Computed values

- bixbyite In2O3 (Ia-3), S on O's site, in its lowest form at each charge: r2SCAN meta-GGA (remark: not checked against measurements) lowest principal value of the elastic dipole (positive if it expands the crystal) (charge +2, Fermi level at the valence band top) 10.4 eV, middle principal value of the elastic dipole (positive if it expands the crystal) (charge +2, Fermi level at the valence band top) 14.8 eV, highest principal value of the elastic dipole (positive if it expands the crystal) (charge +2, Fermi level at the valence band top) 23.8 eV
- exchange reaction MoO2Cl2(g) + AlI3(g) → MoO2ClI(g) + AlClI2(g): ωB97M-V//ωB97X-D3(BJ) (remark: not checked against measurements) reaction enthalpy at 298 K -9.8 kJ/mol, Gibbs energy of reaction at 100 °C and 1 bar -16.4 kJ/mol, Gibbs energy of reaction at 200 °C and 1 bar -18.2 kJ/mol, Gibbs energy of reaction at 300 °C and 1 bar -20.2 kJ/mol, Gibbs energy of reaction at 400 °C and 1 bar -22.1 kJ/mol
- MeOH adsorbed on α-cristobalite SiO2(101) with 4.9 Si-CH3 per nm², coverage 0.61 per nm², intact: r2SCAN+rVV10 net Bader charge on the adsorbate -0.01 e, vacuum level shift on adsorption 0.04 eV
- bare Ir(111), N atom (in C6H18HfN3; bonded to 2 C and Hf, and to Ir of the surface; one of 2 alike) of the adsorbed product of the step Hf(NMe2)4 → Hf(NMe2)3* + NMe2*, coverage 0.98 per nm²: PBEsol ΔSCF on r2SCAN+rVV10 geometries (remark: its lab check passed, but had no case like this; the product may have lower forms) core-level N 1s binding energy (from the Fermi level, calibrated to one measured line) 398.77 eV
- gas-phase dissociative ionization e⁻ + Al(C5Me5)Me2 → AlMe2⁺ + C5Me5 + 2 e⁻: ωB97M-V//ωB97X-D3(BJ) (remark: not checked against measurements) thermochemical threshold energy at 0 K 9.39 eV
- 4H-SiC, F interstitial defect complexed with a vacant Si site, 4H polytype, charge -2, spin 1/2, on the quasi-cubic site of Si, about Cs symmetry, nucleus: C with 3 Si at 1.82 to 1.83 Å, with the most spin: r2SCAN on HSE06 geometries (remark: in a test radical the isotropic part was over 25% off the all-electron value) isotropic ¹³C hyperfine coupling a 137 MHz, axial ¹³C hyperfine coupling b (A∥ = a + 2b) 60.5 MHz
- gaseous OsCp, name: (cyclopentadienyl)osmium: ωB97M-V//ωB97X-D3(BJ) (remark: not checked against measurements; a ground state's spin is unsure) anion vertical detachment energy 0.73 eV
- amorphous oxide of In and Zn in the atomic ratio 1:2, In atom (bonded to 4 O and 1 H; to 5 O without the defect; 1.93 Å from the defect) at an O vacancy holding two H (charge 0; as two H on metals; the missing O was bonded to 2 In and 2 Zn; nearest metals Zn at 1.9 Å, In at 2.1 Å, In at 2.2 Å, Zn at 3.0 Å and Zn at 3.3 Å): r2SCAN meta-GGA (remark: not checked against measurements; a learned potential made the glass; with the core hole its sign may differ) initial-state In 1s binding-energy shift (relative to its element's mean in the defect-free film) 0.12 eV, initial-state In 1s binding-energy shift (relative to the same atom without the defect) 0.42 eV
- OSG (SiCOH) with two methyl groups per three Si atoms (modeled as Si27C18O45H54), reaction Si-O + HCl → Si-Cl + H-O of one molecule with one Si-O bond, a single 1.63 Å bond, picked for its low TS energy, between the attacked Si (bound to 3 O, 1 C) and the leaving O (bound to 2 Si, bond angle 140°): r2SCAN on r2SCAN+rVV10 geometries (remark: the same calculation in r2SCAN+rVV10 missed its lab check on reaction energies; the glass is a bond-switching model) reaction energy (from the free gas and the empty glass, negative if favourable) -0.02 eV
- atomic tantalum adsorbed on Si-terminated TaSi2(10-12): RPBE//rev-vdW-DF2 (remark: the same calculation in rev-vdW-DF2 missed its lab check) formation energy (against Ta(s)) 0.74 eV
- amorphous 10:1:1 indium-gallium-zinc oxide, In atom (bonded to 6 O; 3.81 Å from the defect) at interstitial H (charge +1; as a hydroxyl; nearest metals In at 2.6 Å, In at 2.6 Å, Ga at 2.7 Å, In at 3.1 Å and Zn at 3.2 Å): r2SCAN meta-GGA (remark: such values missed their lab check, which had only other elements; a learned potential made the glass) quadrupole coupling C_Q of ¹¹⁵In 211 MHz, field-gradient asymmetry η 0.34
- the gas-phase dissociative ionization e⁻ + NEt → C2H5⁺ + N + 2 e⁻, parent molecule: ethylnitrene: B2GP-PLYP-D3(BJ)//ωB97X-D3(BJ) (remark: not checked against measurements) thermochemical threshold energy at 0 K 11.12 eV